{"formula": "product adduct in the gas-phase ligand-exchange reaction of Hf(C2H5)Cl3 with Zn(C2H5)2 to give Hf(C2H5)2Cl2 and Zn(C2H5)Cl", "case": "in the singlet electronic state", "xc": "ωB97X-D3(BJ)", "scissile Hf–Cl bond distance [Å]": 2.59, "Mayer bond order of the Hf–Cl bond broken in the reaction": 0.54, "scissile Zn–C bond distance [Å]": 4.71, "Mayer bond order of the Zn–C bond broken in the reaction": 0.00, "Hf-C bond distance (bond that forms during the reaction) [Å]": 2.19, "Mayer bond order (MBO) of the Hf–C bond created during the reaction": 1.03}
{"formula": "HfCl4 + (CH3)2NNH2 → Hf(CH3N(CH3)NH)Cl3 + HCl (protonolysis, gas phase)", "xc": "ωB97X-D3(BJ)", "reacting Hf-Cl bond length in reactant 1 [Å]": 2.31, "BO_Mayer(Hf–Cl) of the reacting bond in reactant 1": 1.17, "Hf partial charge in the first reactant (Hirshfeld scheme) [e]": 0.66, "H–N interatomic distance for the bond undergoing reaction in the second reactant [Å]": 1.01, "Mayer bond order in reactant 2 of the H–N bond involved in the reaction": 0.99}
{"formula": "HfCl4 + (CH3)3CNH2 → Hf((CH3)3CNH)Cl3 + HCl (protonolysis, gas phase)", "xc": "ωB97X-D3(BJ)", "reacting Hf-Cl bond length in reactant 1 [Å]": 2.31, "BO_Mayer(Hf–Cl) of the reacting bond in reactant 1": 1.17, "Hf partial charge in the first reactant (Hirshfeld scheme) [e]": 0.66, "H–N interatomic distance for the bond undergoing reaction in the second reactant [Å]": 1.02, "Mayer bond order in reactant 2 of the H–N bond involved in the reaction": 0.99}